baddeleyite (ZrO2), Ge_Zr–Sc_Zr, charge 0, spin 1/2, about C1 symmetry, nucleus: Zr with 7 O at 2.04 to 2.33 Å, 2.17 Å from the atom with the most spin | DFT-HSE06 (remark: a lower, rearranged state exists; the isotropic part is numerically unsure by about 3 MHz; the isotropic part lacks core polarization) | isotropic ⁹¹Zr HFCC: 13.5 MHz